According to PET-OMat-S (machine-learned potential), YSbO3 [R3m] has an elastic constant C44 of 17.07 GPa, a Poisson's ratio (Hill average) of 0.337, a longitudinal speed of sound in a polycrystal of 4.518 km/s, a transverse speed of sound in a polycrystal of 2.238 km/s and an elastic Debye temperature of 284.2 K. At the PET-OMat-S (machine-learned potential) level, InAl3P2Sb2 [P3m1] shows an elastic constant C44 of 25.66 GPa, a Poisson's ratio (Hill average) of 0.271, a Vickers hardness (empirical estimate) of 4.593 GPa, a longitudinal speed of sound in a polycrystal of 4.989 km/s, a transverse speed of sound in a polycrystal of 2.798 km/s and an elastic Debye temperature of 309.9 K. According to SevenNet-l3i5 (machine-learned potential), zirconium titanium antimonide (Zr2TiSb) [P4/mmm] has an elastic constant C44 of 35.77 GPa and a Poisson's ratio (Hill average) of 0.413. According to SevenNet-0 (machine-learned potential), strontium calcium nitride (SrCa2N2) [P-3m1] has an elastic constant C44 of 42.37 GPa, a Poisson's ratio (Hill average) of 0.320, a longitudinal speed of sound in a polycrystal of 5.682 km/s, a transverse speed of sound in a polycrystal of 2.923 km/s and an elastic Debye temperature of 365.5 K. At the rVV10 level, SnGeSb2S5 [R3m] shows an elastic constant C44 of 13.26 GPa and a Poisson's ratio (Hill average) of 0.322. At the PET-OMat-S (machine-learned potential) level, intermetallic PtIr2Cu [P4/mmm] shows an elastic constant C44 of 141.3 GPa, a Poisson's ratio (Hill average) of 0.308, a longitudinal speed of sound in a polycrystal of 4.533 km/s, a transverse speed of sound in a polycrystal of 2.389 km/s and an elastic Debye temperature of 328.6 K. According to PET-OMat-S (machine-learned potential), yttrium scandium indium nitride (YScIn2N4) [R3m] has an elastic constant C44 of 82.10 GPa, a Poisson's ratio (Hill average) of 0.253, a longitudinal speed of sound in a polycrystal of 6.566 km/s, a transverse speed of sound in a polycrystal of 3.777 km/s and an elastic Debye temperature of 530.1 K. According to PET-OMat-S (machine-learned potential), sodium silver copper selenide (Na2AgCuSe2) [P-6m2] has an elastic constant C44 of 9.28 GPa, a Poisson's ratio (Hill average) of 0.314, a longitudinal speed of sound in a polycrystal of 3.313 km/s, a transverse speed of sound in a polycrystal of 1.724 km/s and an elastic Debye temperature of 204.5 K.